DFT results

Q: What does optB88-vdW//rev-vdW-DF2 give for IrO(acac) adsorbed on Ir(100) (acac: acetylacetonate) (remark: the same calculation in rev-vdW-DF2 missed its lab check)?
A: The energy of formation from Ir(s), CH4(g), H2O(g) and H2(g) is 4.68 eV.